First-principles data

Fe$_2$Ga$_2$Se$_5$ (P$\bar{3}$m1), keeping the Fe$_2$Ga$_2$S$_5$ lattice | r2SCAN+rVV10 | density of states within about 0.2 eV of the Fermi level 0.577 states/eV per atom | spin polarisation near the Fermi level -61.77 % | largest spin moment on one atom 3.325 μB
S$_5$TeW$_2$Zr (Cm) | r2SCAN+rVV10 (remark: doubtful) | mean electron effective mass 2.36 electron masses
HgZn4Te5 (R3m), +1% uniaxial strain along [0001] | r2SCAN meta-GGA | lattice constant a 4.371 Å | lattice constant c 54.43 Å | density 6.084 g/cm³ | mean distance to the nearest neighbour 2.673 Å | shortest distance from Te to its first shell of neighbours 2.649 Å | longest distance from Te to its first shell of neighbours 2.816 Å
Cd$_3$Mg$_2$Se$_4$Te (Imm2) | HSE06 hybrid DFT | lattice constant a 4.366 Å | lattice constant b 4.367 Å | lattice constant c 30.61 Å | density 4.719 g/cm³ | mean distance to the nearest neighbour 2.645 Å